Relaxed structures from a DFT study of interstitial C near the interface of SiO2 on 4H-SiC(1-100)

They can include metastable forms and reference structures, such as a clean host or a free molecule. Learned potentials proposed many of the starting structures, and made any amorphous part.

A periodic cell (C81H4O69Si112, charge -2), relaxed in r2SCAN:
266
Lattice="12.3112 0 0 0 10.0772 0 -0.1149 0.7693 25.09" pbc="T T T"
C 4.625 7.198 0.146
Si 7.643 5.171 0.187
Si 4.547 5.283 0.166
C 7.779 7.075 0.198
C 1.508 7.193 0.229
H 3.058 10.035 0.156
Si 10.771 5.152 0.347
Si 1.498 5.303 0.313
C 10.762 7.044 0.363
C 6.094 4.582 1.043
Si 6.117 2.697 1.128
Si 3.046 2.791 1.116
C 9.174 4.549 1.119
Si 3.076 7.772 1.128
Si 6.183 7.778 1.052
C 6.19 9.662 1.143
Si 0.003 2.66 1.153
Si 9.206 2.704 1.213
C 0.009 4.546 1.17
C 3.054 4.685 1.176
Si 9.234 7.766 1.192
Si 12.3 7.77 1.18
C 3.065 9.64 1.181
C 12.252 9.649 1.177
C 9.213 9.661 1.155
Si 1.52 0.204 2.03
Si 4.615 0.211 2.011
C 1.548 2.097 2.017
C 4.573 2.11 1.989
Si 7.69 0.197 2.077
Si 10.739 0.195 2.082
C 7.657 2.094 2.051
C 10.76 2.09 2.057
C 6.171 7.125 2.845
Si 6.132 5.225 2.876
Si 9.203 5.221 2.914
Si 3.067 5.26 2.948
C -0.005 7.112 2.934
C 3.075 7.148 2.91
C 9.229 7.117 2.937
Si -0.008 5.211 2.951
Si 1.533 2.717 3.811
Si 4.594 2.719 3.793
Si 7.676 2.714 3.821
Si 10.758 2.713 3.828
C 1.533 4.607 3.834
C 4.608 4.61 3.798
C 7.668 4.602 3.792
C 10.747 4.601 3.809
Si 7.688 7.744 3.812
Si 10.768 7.741 3.837
Si 1.534 7.758 3.826
Si 4.626 7.762 3.785
C 1.518 9.646 3.799
C 7.697 9.632 3.823
C 10.747 9.63 3.828
C 4.621 9.651 3.782
Si 3.07 0.195 4.683
Si 6.156 0.196 4.69
Si 9.224 0.189 4.735
Si 12.288 0.195 4.698
C -0.015 2.093 4.687
C 3.066 2.092 4.681
C 6.14 2.09 4.671
C 9.22 2.088 4.711
Si 1.528 5.236 5.623
Si 4.611 5.237 5.59
Si 7.683 5.234 5.591
Si 10.757 5.234 5.603
C 1.534 7.132 5.601
C 4.622 7.134 5.565
C 7.693 7.125 5.582
C 10.767 7.124 5.603
C 3.07 9.647 6.442
C 6.171 9.639 6.44
C 12.277 9.638 6.444
Si -0.02 2.719 6.475
Si 3.064 2.713 6.47
Si 6.152 2.715 6.453
Si 9.229 2.71 6.504
C -0.025 4.609 6.492
C 3.075 4.606 6.489
C 6.147 4.604 6.459
C 9.225 4.601 6.482
Si -0.009 7.753 6.511
Si 3.081 7.757 6.491
Si 6.158 7.754 6.48
Si 9.231 7.75 6.5
C 9.233 9.639 6.501
C 1.502 2.095 7.323
C 4.626 2.091 7.296
Si 1.496 10.271 7.314
Si 4.636 10.269 7.311
C 7.682 2.085 7.357
C 10.772 2.094 7.392
Si 7.688 10.266 7.383
Si 10.778 10.27 7.404
Si 6.147 5.239 8.248
C 6.171 7.125 8.245
Si -0.026 5.244 8.298
Si 3.079 5.236 8.296
Si 9.232 5.23 8.281
C -0.011 7.127 8.292
C 3.089 7.125 8.266
C 9.238 7.127 8.271
C 1.482 9.614 9.026
C 4.651 9.606 9.033
Si 1.51 2.747 9.113
Si 4.618 2.748 9.066
Si 7.675 2.703 9.147
C 7.677 4.592 9.104
Si 10.787 2.709 9.204
C 1.506 4.627 9.15
C 4.641 4.625 9.165
C 10.753 4.603 9.215
Si 4.637 7.738 9.168
Si 1.556 7.752 9.184
Si 7.697 7.754 9.163
Si 10.767 7.759 9.197
C 7.69 9.64 9.156
C 10.798 9.647 9.182
C 3.075 2.105 9.749
Si 3.064 10.294 9.729
C 6.11 2.075 9.979
C 9.221 2.077 10.025
Si 6.108 10.267 10.025
Si 9.248 10.269 10.049
C 0.03 2.104 10.114
Si 0.064 10.271 10.118
Si 7.66 5.22 10.863
C 7.712 7.12 10.939
Si 1.571 5.216 10.966
Si 4.62 5.195 11.028
Si 10.759 5.252 11.036
C 4.682 7.13 10.961
C 10.757 7.144 10.997
C 1.589 7.155 10.986
C 2.921 10.239 11.423
Si 3.056 2.023 11.6
Si 6.053 2.648 11.76
Si 9.238 2.675 11.807
C 3.066 4.54 11.77
C 9.148 4.555 11.782
Si 0.024 7.769 11.836
Si 6.2 7.797 11.834
C 6.164 9.659 11.796
C 9.257 9.678 11.828
C 6.221 4.53 11.877
C -0.011 4.644 11.943
Si 9.216 7.802 11.871
C 0.016 9.612 11.927
Si 0.045 2.74 11.955
Si 3.186 7.637 12.004
C 7.632 2.103 12.638
C 3.193 9.348 12.603
C 4.586 1.999 12.718
C 10.762 2.069 12.72
Si 7.695 10.313 12.669
C 1.603 2.045 12.793
Si 10.792 10.266 12.801
Si 1.57 10.218 12.879
Si 4.778 10.204 12.998
O 8.714 4.933 13.158
O -0.048 7.101 13.338
O 3.461 6.76 13.37
Si 7.169 4.43 13.529
Si 3.02 5.211 13.465
O 6.432 7.483 13.466
O 9.023 7.525 13.506
Si 0.119 5.501 13.623
H 10.698 2.465 13.743
O 7.359 2.822 13.904
O 2.097 2.651 14.018
Si 3.752 2.755 14.141
O 1.582 5.247 14.234
O 7.734 9.697 14.189
Si 7.707 8.071 14.323
O 4.046 4.352 14.409
O 10.77 9.774 14.381
H 5.285 9.986 14.371
O 1.3 9.953 14.512
O 11.378 5.105 14.8
O 6.684 5.112 14.887
O 4.104 2.025 15.54
O 2.72 7.859 15.723
Si 1.613 9.062 15.797
O 7.635 7.79 15.926
Si 11.14 9.397 15.91
O 0.135 8.451 16.151
Si 11.271 4.707 16.352
Si 6.031 5.185 16.356
O 5.008 6.455 16.397
O 10.96 3.119 16.455
O 9.892 8.71 16.646
O 11.459 0.634 16.793
Si 3.934 7.593 16.772
Si 4.123 2.851 16.919
O 5.411 3.806 16.942
O 10.018 5.453 17.044
O 2.168 10.068 16.97
O 2.895 3.896 17.101
O 4.582 9.082 17.094
O 0.361 4.96 17.177
Si 8.45 8.347 17.241
O 7.29 5.312 17.338
Si 11.651 2.051 17.449
O 0.883 2.452 17.713
Si 1.471 3.958 17.828
Si 3.558 10.178 17.793
O 4.106 1.62 17.995
Si 8.714 5.54 18.001
O 7.71 9.631 17.971
O 3.224 7.152 18.18
O 8.628 7.147 18.363
O 10.993 2.158 18.923
O 8.846 4.361 19.141
O 3.286 9.602 19.296
O 1.765 4.357 19.372
Si 7.983 10.197 19.493
Si 3.35 7.999 19.553
O 9.561 9.792 19.611
O 7.86 1.78 19.787
O 4.821 7.675 20.144
Si 8.536 3.245 20.306
O 11.691 8.166 20.336
Si 11.258 2.169 20.516
O 2.086 7.586 20.456
O 6.986 9.307 20.476
Si 10.659 9.378 20.72
Si 1.18 4.349 20.871
O 11.521 0.647 21.023
O 0.174 3.089 21.019
O 9.882 2.791 21.096
O 0.365 5.747 21.082
Si 0.61 7.352 21.06
Si 6.103 8.039 21.055
O 6.958 6.669 21.239
O 7.774 4.171 21.443
O 2.422 4.152 21.935
O 9.673 8.973 21.929
Si 7.815 5.64 22.163
O 9.258 6.418 22.348
O 5.483 8.32 22.516
O 0.627 7.922 22.561
Si 9.384 7.891 23.059
O 2.948 8.973 23.107
Si 2.747 4.519 23.48
Si 1.418 8.803 23.64
Si 4.486 8.928 23.608
O 4.102 5.427 23.739
O 7.325 5.47 23.711
O 0.786 10.32 23.672
O 4.991 10.492 23.717
O 7.665 0.908 23.837
O 10.513 0.883 23.868
O 1.467 5.438 23.898
O 8.006 8.241 23.89
H 10.719 5.505 24.026
O 10.661 8.136 24.034
Si 6.191 1.12 24.543
Si 11.999 1.05 24.554
Si 9.088 1.214 24.584
O 2.869 3.272 24.552
O 5.977 2.73 24.732
O -0.078 2.669 24.754
O 9.097 2.837 24.796

A periodic cell (C81H4O69Si112, charge +1, net moment 1 μB), relaxed in r2SCAN:
266
Lattice="12.3112 0 0 0 10.0772 0 -0.1149 0.7693 25.09" pbc="T T T"
C 4.609 7.216 0.145
Si 7.622 5.191 0.193
Si 4.53 5.301 0.175
C 7.757 7.096 0.209
C 1.489 7.208 0.238
H 3.039 10.06 0.172
Si 1.481 5.317 0.316
Si 10.749 5.172 0.355
C 10.739 7.063 0.373
Si 6.097 2.717 1.14
Si 3.03 2.811 1.131
C 6.076 4.602 1.06
C 9.154 4.571 1.138
Si 3.058 7.792 1.125
Si 6.162 7.8 1.056
Si 9.187 2.727 1.232
Si 12.297 2.68 1.161
C 12.301 4.566 1.18
C 3.037 4.705 1.19
Si 9.212 7.788 1.203
Si 12.28 7.79 1.182
C 3.046 9.66 1.196
C 6.169 9.682 1.159
C 9.194 9.683 1.18
C 12.236 9.668 1.193
Si 1.501 0.226 2.039
Si 4.595 0.234 2.021
C 1.529 2.118 2.038
C 4.554 2.132 2.013
Si 7.667 0.219 2.089
Si 10.725 0.216 2.095
C 7.635 2.116 2.074
C 10.746 2.111 2.078
Si 6.112 5.248 2.883
Si 9.182 5.244 2.926
C 6.149 7.148 2.86
C 12.286 7.134 2.946
C 3.057 7.172 2.92
Si 12.285 5.234 2.954
Si 3.048 5.283 2.952
C 9.207 7.141 2.96
Si 1.515 2.741 3.821
Si 4.574 2.744 3.804
Si 7.654 2.739 3.834
Si 10.745 2.737 3.839
C 4.587 4.635 3.817
C 7.646 4.627 3.816
C 10.732 4.625 3.829
Si 1.515 7.782 3.824
Si 4.606 7.787 3.786
Si 7.663 7.768 3.822
Si 10.751 7.765 3.843
C 1.502 9.669 3.822
C 4.598 9.675 3.805
C 7.671 9.656 3.849
C 1.514 4.631 3.852
C 10.738 9.653 3.854
Si 3.05 0.222 4.693
Si 6.128 0.221 4.706
Si 9.207 0.214 4.733
Si 12.28 0.219 4.718
C 3.046 2.118 4.707
C 6.114 2.116 4.701
C 9.204 2.112 4.724
C 12.284 2.117 4.719
Si 1.509 5.264 5.625
Si 4.591 5.265 5.593
Si 7.66 5.261 5.601
Si 10.742 5.26 5.609
C 10.752 7.15 5.626
C 1.515 7.158 5.615
C 4.6 7.161 5.581
C 7.664 7.153 5.613
Si 3.044 2.748 6.476
Si 6.127 2.744 6.466
Si 9.213 2.739 6.496
Si 12.277 2.746 6.49
C 3.055 4.637 6.512
C 6.119 4.632 6.488
C 9.209 4.628 6.497
C 12.275 4.635 6.521
Si -0.023 7.778 6.515
Si 3.062 7.784 6.482
Si 6.125 7.782 6.495
Si 9.211 7.776 6.502
C 3.049 9.674 6.476
C 6.136 9.668 6.48
C 9.216 9.664 6.506
C 12.278 9.666 6.495
Si 4.597 0.226 7.339
C 4.59 2.125 7.339
Si 1.501 0.229 7.356
C 1.497 2.127 7.369
C 7.668 2.114 7.359
C 10.754 2.121 7.409
Si 7.676 10.298 7.367
Si 10.752 10.299 7.394
Si -0.036 5.263 8.309
Si 3.059 5.27 8.296
Si 6.119 5.265 8.261
Si 9.214 5.259 8.277
C -0.021 7.154 8.323
C 3.065 7.162 8.273
C 6.124 7.156 8.294
C 9.216 7.152 8.289
Si 1.49 2.749 9.137
Si 7.671 2.741 9.122
Si 4.597 2.759 9.091
C 7.66 4.626 9.112
C 1.493 9.671 9.127
C 4.607 9.659 9.1
C 7.689 9.665 9.142
Si 10.756 2.745 9.196
C 1.507 4.646 9.199
C 10.737 4.634 9.235
C 4.602 4.656 9.215
Si 1.543 7.789 9.171
Si 4.584 7.782 9.188
Si 7.674 7.78 9.162
Si 10.742 7.776 9.199
C 10.756 9.666 9.181
C 3.051 2.086 9.91
Si 3.062 10.275 9.925
C 6.116 2.103 9.955
C 9.2 2.11 10.034
Si 6.137 10.298 9.974
Si 9.217 10.304 10.046
C -0.004 2.127 10.126
Si -0.023 10.3 10.065
Si 7.649 5.258 10.856
C 7.659 7.154 10.949
Si 1.55 5.301 10.98
Si 10.735 5.274 11.042
C 1.679 7.241 11.002
C 10.746 7.164 11.022
Si 4.607 5.287 11.052
C 4.467 7.234 11.071
Si 3.046 2.695 11.613
C 3.062 9.502 11.63
Si 6.075 2.708 11.697
C 3.041 7.898 11.689
C 6.164 9.686 11.741
Si 9.213 2.716 11.803
C 3.048 4.563 11.824
C 9.126 4.592 11.798
Si 0.023 7.773 11.827
Si 6.146 7.829 11.85
C 9.222 9.716 11.841
Si 0.004 2.762 11.944
C 6.198 4.588 11.871
Si 9.183 7.837 11.888
C -0.035 9.629 11.876
C -0.007 4.674 11.955
C 4.526 2.055 12.529
Si 1.586 10.166 12.548
Si 4.587 10.281 12.505
C 7.603 2.144 12.634
C 1.635 1.967 12.655
C 10.743 2.112 12.727
Si 7.651 10.354 12.678
Si 10.755 10.317 12.784
O 8.694 4.963 13.173
O 0.056 7.112 13.343
Si 7.144 4.467 13.524
O 6.424 7.521 13.468
O 9.011 7.589 13.527
Si 3.102 5.008 13.607
Si 0.139 5.5 13.638
Si 3.342 7.839 13.612
H 10.67 2.491 13.757
O 3.933 6.364 13.831
O 7.288 2.853 13.89
H 4.393 8.855 13.884
O 2.15 2.223 14.018
O 1.939 9.321 14.024
Si 3.811 2.415 14.167
O 1.625 5.201 14.228
O 7.621 9.744 14.197
Si 7.685 8.114 14.344
O 10.831 9.857 14.365
O 4.007 3.999 14.467
O 6.596 5.142 14.85
O 11.433 5.122 14.832
O 4.261 1.777 15.562
O 2.834 7.729 15.581
Si 1.727 8.993 15.647
O 7.638 7.81 15.931
O 0.221 8.544 15.904
Si 11.142 9.429 15.893
O 11.057 3.08 16.436
Si 11.374 4.67 16.387
Si 6.129 5.085 16.384
O 5.069 6.326 16.536
O 9.943 8.652 16.597
O 2.296 10.083 16.669
O 11.515 0.597 16.824
Si 4.009 7.466 16.828
Si 4.236 2.728 16.903
O 5.52 3.68 16.907
O 4.601 8.976 17.043
O 2.982 3.74 17.077
O 0.506 4.886 17.136
O 10.168 5.431 17.13
O 7.457 5.201 17.239
Si 8.488 8.333 17.249
Si 11.692 2.026 17.49
O 0.939 2.373 17.748
Si 3.592 10.116 17.703
Si 1.572 3.866 17.85
O 4.189 1.512 17.988
Si 8.814 5.499 18.024
O 7.759 9.626 17.952
O 3.12 7.116 18.126
O 8.657 7.112 18.334
O 11.001 2.156 18.931
O 3.122 9.545 19.136
O 8.889 4.345 19.172
O 1.849 4.311 19.375
Si 3.28 7.973 19.524
Si 8.001 10.188 19.498
O 9.575 9.764 19.602
O 7.882 1.769 19.795
O 4.788 7.726 20.044
Si 8.551 3.233 20.343
O 11.668 8.134 20.352
O 6.974 9.285 20.434
Si 11.273 2.153 20.536
O 2.058 7.565 20.455
Si 10.654 9.364 20.739
Si 1.215 4.323 20.872
O 0.209 3.063 20.992
Si 6.062 8.036 21.02
O 11.534 10.703 21.016
O 9.901 2.775 21.12
O 0.378 5.711 21.052
Si 0.583 7.32 21.081
O 6.886 6.649 21.219
O 7.775 4.173 21.451
O 9.649 9.003 21.942
O 2.436 4.146 21.95
Si 7.777 5.652 22.163
O 9.206 6.456 22.332
O 5.409 8.333 22.457
O 0.614 7.898 22.574
Si 9.343 7.916 23.068
O 2.919 8.994 23.111
Si 2.743 4.523 23.498
Si 1.392 8.809 23.644
Si 4.462 8.942 23.597
O 7.301 5.489 23.718
O 0.749 10.32 23.675
O 4.986 10.496 23.719
O 4.093 5.436 23.756
O 7.649 0.929 23.856
O 10.491 0.902 23.886
O 1.458 5.441 23.907
O 7.964 8.265 23.899
H 10.687 5.522 24.034
O 10.623 8.15 24.043
Si 6.172 1.138 24.552
Si 11.979 1.065 24.564
Si 9.069 1.238 24.601
O 2.858 3.28 24.576
O -0.091 2.684 24.77
O 5.952 2.747 24.751
O 9.079 2.86 24.819

A periodic cell (C81H4O69Si112, charge +2), relaxed in r2SCAN:
266
Lattice="12.3112 0 0 0 10.0772 0 -0.1149 0.7693 25.09" pbc="T T T"
C 4.609 7.212 0.145
Si 7.628 5.186 0.182
Si 4.535 5.299 0.165
C 7.762 7.091 0.197
C 1.495 7.202 0.235
H 3.041 10.052 0.165
Si 10.756 5.166 0.341
Si 1.486 5.312 0.304
C 10.744 7.058 0.366
Si 6.166 7.795 1.04
Si 6.101 2.715 1.128
Si 12.301 2.674 1.148
Si 3.033 2.806 1.118
C 6.08 4.599 1.053
C 9.159 4.565 1.127
Si 3.061 7.786 1.115
Si 9.19 2.721 1.217
C -0.004 4.559 1.171
C 3.041 4.699 1.182
Si 9.216 7.783 1.187
Si 12.286 7.784 1.17
C 3.048 9.654 1.19
C 6.171 9.678 1.151
C 9.197 9.678 1.169
C 12.239 9.662 1.184
Si 1.502 0.22 2.026
Si 4.598 0.229 2.007
C 1.533 2.112 2.029
C 4.558 2.126 2.004
Si 7.67 0.214 2.073
Si 10.727 0.211 2.08
C 7.638 2.11 2.064
C 10.749 2.105 2.067
Si 6.115 5.243 2.866
Si 9.186 5.238 2.906
Si 12.288 5.227 2.938
Si 3.051 5.277 2.938
C 6.152 7.142 2.85
C 9.21 7.134 2.945
C 12.29 7.128 2.938
C 3.059 7.165 2.914
Si 1.516 2.735 3.805
Si 4.576 2.738 3.788
Si 7.657 2.733 3.817
Si 10.746 2.73 3.822
C 1.516 4.624 3.842
C 4.59 4.628 3.807
C 7.649 4.621 3.802
C 10.734 4.617 3.816
Si 1.517 7.775 3.809
Si 4.608 7.78 3.768
Si 7.667 7.762 3.798
Si 10.752 7.758 3.821
C 10.739 9.647 3.846
C 1.503 9.662 3.815
C 4.6 9.668 3.799
C 7.673 9.65 3.84
Si 3.051 0.214 4.678
Si 6.13 0.216 4.687
Si 9.208 0.209 4.717
Si 12.281 0.213 4.703
C 3.048 2.11 4.699
C 6.117 2.109 4.69
C 9.205 2.106 4.716
C 12.285 2.11 4.71
Si 1.508 5.255 5.607
Si 4.593 5.257 5.574
Si 7.664 5.254 5.577
Si 10.741 5.252 5.588
C 1.514 7.15 5.607
C 7.67 7.146 5.592
C 10.749 7.143 5.606
C 4.601 7.154 5.573
Si 6.13 2.736 6.447
Si 3.044 2.738 6.459
Si 9.214 2.734 6.48
Si 12.275 2.737 6.473
C 3.056 4.628 6.502
C 6.123 4.623 6.471
C 9.209 4.623 6.486
C 12.273 4.626 6.506
Si -0.031 7.771 6.486
Si 3.061 7.774 6.463
Si 6.135 7.775 6.459
Si 9.213 7.77 6.477
C 3.047 9.663 6.473
C 6.137 9.662 6.474
C 9.218 9.658 6.501
C 12.277 9.658 6.49
C 4.592 2.113 7.328
Si 1.499 10.297 7.343
Si 4.595 10.296 7.318
Si 7.679 10.294 7.349
C 1.498 2.113 7.36
C 7.668 2.108 7.355
C 10.753 2.117 7.402
Si 10.752 10.296 7.386
Si 6.13 5.255 8.23
Si 3.055 5.255 8.277
Si 9.217 5.255 8.257
Si 12.263 5.255 8.283
C 6.145 7.148 8.256
C 9.218 7.148 8.268
C 12.272 7.147 8.289
C 3.062 7.151 8.275
Si 1.477 2.742 9.115
Si 7.678 2.739 9.111
Si 4.602 2.752 9.065
C 7.662 4.623 9.105
Si 1.505 7.77 9.129
Si 4.619 7.767 9.122
Si 7.688 7.769 9.139
C 1.487 9.658 9.14
C 4.599 9.653 9.107
C 7.694 9.656 9.141
Si 10.752 2.742 9.183
C 1.498 4.627 9.174
C 4.612 4.637 9.184
C 10.733 4.633 9.226
Si 10.732 7.776 9.181
C 10.758 9.665 9.181
C 3.055 2.105 9.903
Si 3.041 10.307 9.902
Si 6.149 10.303 9.931
C 6.113 2.101 9.962
C 9.198 2.109 10.034
Si 9.224 10.305 10.047
C -0.01 2.127 10.12
Si -0.03 10.302 10.082
Si 7.664 5.25 10.847
Si 1.488 5.25 10.944
C 1.502 7.144 10.938
C 7.698 7.149 10.931
Si 4.663 5.231 10.996
Si 10.725 5.28 11.031
C 4.657 7.138 10.972
C 10.716 7.172 11.004
Si 3.018 2.709 11.611
Si 6.111 2.71 11.708
Si 3.051 7.819 11.654
C 3.04 9.654 11.702
Si 9.221 2.713 11.805
C 3.059 4.596 11.798
C 9.127 4.587 11.8
Si -0.047 7.784 11.829
Si 6.216 7.799 11.816
C 6.163 9.675 11.75
C 9.22 9.717 11.842
Si -0.025 2.775 11.933
C 6.212 4.572 11.874
Si 9.187 7.838 11.883
C -0.023 9.643 11.894
C -0.026 4.671 11.954
Si 4.593 10.37 12.245
C 4.529 2.046 12.577
C 7.615 2.14 12.648
C 1.603 2.05 12.653
C 10.738 2.11 12.732
Si 1.544 10.242 12.691
Si 7.674 10.359 12.694
Si 10.755 10.316 12.808
O 8.695 4.964 13.171
O -0.033 7.124 13.331
C 3.673 7.519 13.415
O 6.416 7.525 13.444
O 8.996 7.585 13.515
Si 7.155 4.47 13.552
Si 3.057 5 13.584
Si 0.108 5.526 13.639
H 10.67 2.5 13.758
O 7.29 2.851 13.897
O 3.954 6.412 13.912
H 4.188 8.358 13.904
O 2.119 2.472 13.97
Si 3.774 2.494 14.201
O 1.629 5.317 14.199
O 1.855 9.675 14.19
O 7.591 9.734 14.194
O 4.051 4.077 14.434
Si 7.684 8.102 14.356
O 10.81 9.85 14.372
O 11.434 5.087 14.823
O 6.591 5.155 14.861
O 4.209 1.803 15.556
Si 1.758 9.013 15.693
O 2.782 7.736 15.763
O 7.63 7.804 15.932
O 0.231 8.541 15.909
Si 11.161 9.408 15.905
O 11.041 3.069 16.439
Si 11.358 4.656 16.393
Si 6.097 5.107 16.408
O 5.035 6.336 16.537
O 9.939 8.63 16.575
O 11.489 0.59 16.831
O 2.28 10.094 16.777
Si 4.218 2.721 16.941
O 5.499 3.678 16.883
Si 3.96 7.472 16.903
O 2.964 3.736 17.064
O 0.491 4.884 17.128
O 10.137 5.423 17.098
O 4.601 8.971 17.134
O 7.429 5.205 17.258
Si 8.496 8.328 17.257
Si 11.68 2.015 17.496
O 0.926 2.375 17.74
Si 3.577 10.101 17.785
Si 1.554 3.866 17.85
O 4.196 1.509 18.012
Si 8.802 5.492 18.026
O 7.771 9.621 17.953
O 3.177 7.065 18.252
O 8.659 7.104 18.335
O 10.999 2.154 18.939
O 8.896 4.337 19.166
O 3.139 9.542 19.231
O 1.842 4.306 19.37
Si 8.023 10.185 19.501
Si 3.31 7.965 19.609
O 9.597 9.755 19.591
O 7.902 1.765 19.791
O 4.819 7.735 20.121
Si 8.566 3.225 20.343
O 11.691 8.127 20.348
Si 11.281 2.146 20.543
O 2.087 7.552 20.538
O 7.009 9.292 20.454
Si 10.674 9.353 20.731
Si 1.217 4.317 20.871
O 0.219 3.052 20.998
O 11.543 10.696 21.021
O 9.911 2.772 21.129
O 0.376 5.701 21.057
Si 0.59 7.309 21.098
Si 6.106 8.046 21.057
O 6.931 6.658 21.233
O 7.788 4.167 21.449
O 2.447 4.141 21.941
O 9.664 8.985 21.93
Si 7.803 5.64 22.164
O 9.236 6.433 22.352
O 5.471 8.34 22.506
O 0.591 7.887 22.595
Si 9.363 7.905 23.061
O 2.927 8.971 23.102
Si 2.751 4.516 23.485
Si 1.398 8.801 23.636
Si 4.467 8.941 23.596
O 7.309 5.474 23.716
O 0.765 10.317 23.674
O 4.966 10.504 23.725
O 7.646 0.922 23.848
O 4.1 5.43 23.75
O 10.496 0.895 23.877
O 1.466 5.433 23.9
O 7.984 8.259 23.893
H 10.7 5.511 24.024
O 10.636 8.154 24.042
Si 6.169 1.137 24.538
Si 11.985 1.059 24.549
Si 9.071 1.231 24.584
O 2.864 3.274 24.568
O 5.956 2.746 24.742
O -0.087 2.678 24.761
O 9.081 2.852 24.807
